Simulation summary

Task: estimate the DFT (r2SCAN) result for amorphous SiO2/HfO2 with an oxide layer of Mo (remark: a learned potential made the glass).
Answer: (E − E<sub>crystalline</sub> oxide) per cation -0.066 eV